| Crystal | Space group | Theory | Remark | Highest zone-center phonon [cm⁻¹] |
|---|---|---|---|---|
| Cd$_2$Zn$_2$S$_3$Se | Pm, No. 6 | Stillinger-Weber (force field) | without LO-TO splitting | 434 |